{"formula": "Si dangling bond (backed by two Si and one Ge) with added SH near the interface of SiO2 on Si0.5Ge0.5(001) strained to Si", "case": "0.8 Å into the Si0.5Ge0.5 from interface 2", "xc": "r²SCAN", "remark": "one site in one model; its depth differs with its charge; this method missed its lab check", "S–H separation at charge state 0 [Å]": 1.343, "harmonic S-H bond-stretching frequency, q = 0 [1/cm]": 2670, "fundamental S-H stretch frequency (anharmonic), charge state 0 [1/cm]": 2573, "harmonic S-D stretch wavenumber at charge state 0 [1/cm]": 1917, "S-D local vibrational mode (LVM) frequency with anharmonic correction, charge state 0 [1/cm]": 1867}
{"formula": "ordered Hf0.5Zr0.5O2", "sg": "Pc", "case": "(C_O + C_O) complex, polar orthorhombic phase, Hf and Zr in alternate (001) planes, charge +1, spin 1/2, on the O site with 2 Hf and 2 Zr at a mean 2.19 Å and the O site with 2 Hf and 2 Zr at a mean 2.19 Å, about C1 symmetry, nucleus: Hf with 6 O at 2.03 to 2.26 Å and 1 C at 2.43 Å, 2.43 Å from the atom with the most spin", "xc": "HSE", "remark": "hardly checked against measurements for such a metal; this charge is never the stable one; the isotropic part lacks core polarization", "Hf-177 isotropic HFCC [MHz]": -12.5, "dipolar ¹⁷⁷Hf hyperfine coupling constant T (A∥ = a_iso + 2T) [MHz]": -0.54}
{"formula": "dissociation of adsorbed Si3H8 into SiH3SiHSiH3* and H* on the Ru/Si-terminated (110) surface of CsCl-type RuSi at an extra Si precoverage of 14.4 nm⁻²", "case": "0.97 nm² cell", "xc": "harmonic transition-state theory on rev-vdW-DF2", "remark": "this method missed its lab check on clean surfaces' barriers; the surface itself rearranges", "log10 of the forward rate coefficient in s⁻¹ at 200 °C": 6.4, "log10 of the forward rate coefficient in s⁻¹ at 300 °C": 7.4, "log10 of the forward rate coefficient in s⁻¹ at 400 °C": 8.1, "common logarithm of the rate constant of the back reaction in s⁻¹ per site, at 300 °C and unit coverages": 3.3, "log10 γ at 300 °C, γ = reaction probability per gas-surface collision": -4.9}
{"formula": "gaseous HfCp2", "case": "name: bis(cyclopentadienyl)hafnium", "xc": "binary-encounter-Bethe (BEB) theory on G0W0 levels//ωB97X-D3(BJ)", "remark": "not checked against measurements; a ground state's spin is unsure", "total electron ionization cross section at 50 eV [Å²]": 30.6, "total electron ionization cross section at 70 eV [Å²]": 31.3, "total electron ionization cross section at 100 eV [Å²]": 29.8, "total electron ionization cross section at 200 eV [Å²]": 23.0, "total electron ionization cross section at 500 eV [Å²]": 13.2, "total electron ionization cross section at 1000 eV [Å²]": 7.96}
{"formula": "the aqueous conversion of [RuO(C3H2O4)(H2O)3] (octahedral, triplet, ligand bound by 2 carboxyl O) to [Ru(C3H2O4)(OH)2(H2O)2] (octahedral, singlet, ligand bound by 2 carboxyl O)", "case": "balanced by liquid water; ligand, in any protonation state: malonate", "xc": "PBE0-D3(BJ)/SMD//B3LYP-D4 with no outer waters", "remark": "not checked against measurements", "standard ΔG at 25 °C [kJ mol⁻¹]": 27.9}
{"formula": "amorphous Ga2O3 (a-Ga2O3)", "case": "O atom (bonded to 3 Ga; 3.40 Å from the defect) at an O vacancy holding two H (charge +2; as one H on metal and a hydroxyl; the missing O was bonded to 3 Ga; nearest metals Ga at 1.9 Å, Ga at 2.3 Å, Ga at 2.5 Å, Ga at 2.7 Å and Ga at 2.9 Å)", "xc": "r²SCAN", "remark": "not checked against measurements; a learned potential made the glass; without the cell's charged background, about 0.2 eV higher per unit of positive charge; with the core hole its sign may differ", "ΔE_B(O 1s, initial state) with respect to the pristine-film O average [eV]": -0.02, "initial-state O 1s core-level binding energy shift relative to the same atom in the defect-free structure [eV]": 0.26}
{"formula": "second activated complex formed as HF splits the gallium–oxygen bond of GaCl2(H2O)-OGa(OH)2(H2O) (a cluster mimicking Ga2O3) in aqueous solution", "case": "3 further explicit waters, etchant at 1 mol/L, a path on which the metal first binds the new group; at this point: Ga-O breaks", "xc": "ωB97M-V/SMD//B3LYP-D4", "WBI of the Ga–O bond to the leaving group": 0.09, "IAO partial charge of the central Ga [e]": 1.09, "IAO charge on the leaving O [e]": -0.89}
{"formula": "BN", "sg": "F-43m", "case": "S on N's site next to a vacancy of B, charge -1, spin 1/2, about C3v symmetry, nucleus: B with 4 N at 1.55 to 1.57 Å, 6.09 Å from the atom with the most spin, mean of 3 alike", "xc": "HSE", "remark": "in a test radical the isotropic part was over 25% off the all-electron value", "principal ¹¹B hyperfine coupling constant of smallest magnitude [MHz]": 0.74, "principal ¹¹B hyperfine coupling constant with the second-largest absolute value [MHz]": 0.80, "principal ¹¹B hyperfine coupling constant with the largest absolute value [MHz]": 1.78, "core spin-polarisation contribution to the ¹¹B Fermi contact term [MHz]": -0.17}